Calculated properties

Q: What does PET-MAD-S 1.6 (machine-learned potential) give for SrMgAg5 in I-4m2?
A: The elastic constant C44 is 19.41 GPa, the Poisson's ratio (Hill) is 0.319, the polycrystalline longitudinal sound velocity is 3.529 km/s, the vt (polycrystal) is 1.820 km/s and the Debye temperature from elastic wave velocities is 220.8 K.

Task: estimate the PET-MAD-S 1.6+D3(BJ) (machine-learned potential) result for RbAu3S2 in P-3m1.
Answer: elastic constant C44 10.89 GPa, Poisson's ratio (Hill) 0.342, polycrystalline longitudinal sound velocity 1.858 km/s, vt (polycrystal) 0.910 km/s and Debye temperature from elastic wave velocities 102.2 K

Task: estimate the MACE-MPA-0 (machine-learned potential) result for Mn2FeAl in P4/mmm (remark: doubtful: it relaxed to a cell whose proportions differ from the given one's by over 8%).
Answer: elastic constant C44 134.7 GPa, Poisson's ratio (Hill) 0.313, polycrystalline longitudinal sound velocity 5.776 km/s, vt (polycrystal) 3.016 km/s and Debye temperature from elastic wave velocities 434.4 K

Q: What does PET-OMAD-S (machine-learned potential) give for RbLaSe2 in P-3m1?
A: The elastic constant C44 is 14.82 GPa, the Poisson's ratio (Hill) is 0.321, the polycrystalline longitudinal sound velocity is 3.150 km/s, the vt (polycrystal) is 1.617 km/s and the Debye temperature from elastic wave velocities is 167.2 K.

Task: estimate the PET-OMat-S (machine-learned potential) result for Fe8In in I4/mmm.
Answer: elastic constant C44 93.88 GPa, Poisson's ratio (Hill) 0.277, polycrystalline longitudinal sound velocity 5.070 km/s, vt (polycrystal) 2.816 km/s and Debye temperature from elastic wave velocities 401.9 K

Q: What does GFN1-xTB (tight binding) give for Ga2AlPAs2 in P3m1?
A: The elastic constant C44 is 28.28 GPa, the Poisson's ratio (Hill) is 0.276, the Vickers hardness HV from an empirical formula is 4.744 GPa, the polycrystalline longitudinal sound velocity is 4.913 km/s, the vt (polycrystal) is 2.732 km/s and the Debye temperature from elastic wave velocities is 319.3 K.

Task: estimate the DFT (PBEsol) result for In4PAs2Sb in P-42m.
Answer: elastic constant C44 33.18 GPa, Poisson's ratio (Hill) 0.298, Vickers hardness HV from an empirical formula 3.805 GPa, polycrystalline longitudinal sound velocity 4.006 km/s, vt (polycrystal) 2.150 km/s and Debye temperature from elastic wave velocities 232.6 K

Q: What does PET-OMAD-S (machine-learned potential) give for Y2LiSb4 in P-4m2?
A: The elastic constant C44 is 26.55 GPa, the Poisson's ratio (Hill) is 0.274, the polycrystalline longitudinal sound velocity is 3.875 km/s, the vt (polycrystal) is 2.161 km/s and the Debye temperature from elastic wave velocities is 245.8 K.

Task: estimate the SevenNet-l3i5 (machine-learned potential) result for ZrNi2Cu in I-4m2.
Answer: elastic constant C44 59.98 GPa, Poisson's ratio (Hill) 0.376, polycrystalline longitudinal sound velocity 5.231 km/s, vt (polycrystal) 2.334 km/s and Debye temperature from elastic wave velocities 327.3 K

Q: What does PET-OMAD-S (machine-learned potential) give for RbNa2YCl6 in R3?
A: The elastic constant C44 is 7.31 GPa, the Poisson's ratio (Hill) is 0.334, the polycrystalline longitudinal sound velocity is 3.164 km/s, the vt (polycrystal) is 1.581 km/s and the Debye temperature from elastic wave velocities is 172.6 K.

Q: What does MACE-MPA-0 (machine-learned potential) give for TaNb2Au3 in P4/mmm?
A: The elastic constant C44 is 108.6 GPa, the Poisson's ratio (Hill) is 0.348, the polycrystalline longitudinal sound velocity is 4.455 km/s, the vt (polycrystal) is 2.151 km/s and the Debye temperature from elastic wave velocities is 276.9 K.

Q: What does PET-OMat-S (machine-learned potential) give for LaCo2Al2B in P4/mmm?
A: The elastic constant C44 is 78.09 GPa, the Poisson's ratio (Hill) is 0.271, the polycrystalline longitudinal sound velocity is 5.629 km/s, the vt (polycrystal) is 3.157 km/s and the Debye temperature from elastic wave velocities is 420.8 K.

Q: What does PET-OMAD-S+D3(BJ) (machine-learned potential) give for TaSe2H in R3m?
A: The elastic constant C44 is 14.38 GPa and the Poisson's ratio (Hill) is 0.264.

Q: What does SevenNet-0 (machine-learned potential) give for Y2TeSe3 in P-4m2?
A: The elastic constant C44 is 15.96 GPa, the Poisson's ratio (Hill) is 0.399, the polycrystalline longitudinal sound velocity is 4.120 km/s, the vt (polycrystal) is 1.686 km/s and the Debye temperature from elastic wave velocities is 194.3 K.

Q: What does DFT (PBEsol) give for ScAuCo4 in F-43m?
A: The elastic constant C44 is 82.52 GPa, the highest spin moment of any atom is 1.522 μB, the Poisson's ratio (Hill) is 0.320, the polycrystalline longitudinal sound velocity is 5.285 km/s, the vt (polycrystal) is 2.722 km/s and the Debye temperature from elastic wave velocities is 387.7 K.

Q: What does DFT (PBEsol) give for AgHg2InS4 in I-42m?
A: The elastic constant C44 is 23.46 GPa, the Poisson's ratio (Hill) is 0.381, the polycrystalline longitudinal sound velocity is 3.615 km/s, the vt (polycrystal) is 1.583 km/s and the Debye temperature from elastic wave velocities is 183.0 K.

Task: estimate the DFT (PBEsol) result for Cd2Zn2S3Te in P3m1.
Answer: elastic constant C44 16.57 GPa, Poisson's ratio (Hill) 0.348, polycrystalline longitudinal sound velocity 4.098 km/s, vt (polycrystal) 1.980 km/s and Debye temperature from elastic wave velocities 229.9 K

Task: estimate the DFT-LDA result for MgRhSb in F-43m.
Answer: elastic constant C44 36.17 GPa, Poisson's ratio (Hill) 0.358, polycrystalline longitudinal sound velocity 4.775 km/s, vt (polycrystal) 2.245 km/s and Debye temperature from elastic wave velocities 280.6 K

Task: estimate the PET-OMat-S (machine-learned potential) result for Ir5CuAl4 in P4/mmm.
Answer: elastic constant C44 124.4 GPa, Poisson's ratio (Hill) 0.280, polycrystalline longitudinal sound velocity 5.221 km/s, vt (polycrystal) 2.885 km/s and Debye temperature from elastic wave velocities 400.8 K

Task: estimate the PET-OMAD-S (machine-learned potential) result for TiZrSnC in P-6m2.
Answer: elastic constant C44 84.57 GPa, Poisson's ratio (Hill) 0.239, polycrystalline longitudinal sound velocity 5.776 km/s, vt (polycrystal) 3.384 km/s and Debye temperature from elastic wave velocities 442.8 K

Task: estimate the PET-OMAD-S (machine-learned potential) result for AgPtPd2 in P4/mmm.
Answer: elastic constant C44 94.10 GPa, Poisson's ratio (Hill) 0.362, polycrystalline longitudinal sound velocity 4.285 km/s, vt (polycrystal) 1.995 km/s and Debye temperature from elastic wave velocities 270.8 K

Q: What does MACE-MPA-0 (machine-learned potential) give for TaW2N3 in P4/mmm?
A: The elastic constant C44 is 47.44 GPa, the Poisson's ratio (Hill) is 0.363, the polycrystalline longitudinal sound velocity is 5.142 km/s, the vt (polycrystal) is 2.383 km/s and the Debye temperature from elastic wave velocities is 347.7 K.

Q: What does PET-OMat-S (machine-learned potential) give for MgSr2Al7 in P-4m2?
A: The elastic constant C44 is 26.42 GPa, the Poisson's ratio (Hill) is 0.256, the polycrystalline longitudinal sound velocity is 5.596 km/s, the vt (polycrystal) is 3.206 km/s and the Debye temperature from elastic wave velocities is 372.8 K.

Task: estimate the GFN1-xTB (tight binding) result for In4NPAs2 in P3m1.
Answer: elastic constant C44 4.62 GPa, Poisson's ratio (Hill) 0.408, Vickers hardness HV from an empirical formula 1.678 GPa, polycrystalline longitudinal sound velocity 3.607 km/s, vt (polycrystal) 1.419 km/s and Debye temperature from elastic wave velocities 164.6 K